First-principles data

| Compound | System | Theory | Remark | Vertical (0 → -1) level relative to the valence band maximum of 4H-SiC [eV] | Reorganisation energy released in charge state -1 after vertical charge transition from 0 [eV] | Vertical (-1 → 0) level relative to the valence band maximum of 4H-SiC [eV] | Reorganisation energy released in charge state 0 after vertical charge transition from -1 [eV] | Mass-weighted atomic displacement on charge capture or emission, ΔQ (0/-1) [amu^½ Å] |
|---|---|---|---|---|---|---|---|---|
| interstitial H near the interface of nitrided SiO2 on 4H-SiC(11-20) | 2.1 Å into the amorphous SiO2 from interface 1, bonded to 1 N at charge +1, bonded to 1 Si at charge -1 | HSE06 | one site in one model; a metastable level; its rebonding leaves an atom further out short of a bond; this method missed its lab check; includes rebonding | 2.35 | 0.65 | -0.18 | 1.89 | 9.2 |